## triclinic HgSi₂O₅ (P1)
r2SCANh results
calculated energy gap: 4.92 eV

## monoclinic Sr₂MnCrO₆ (Cm)
r2SCAN+U results
V/N: 11.8 A^3/atom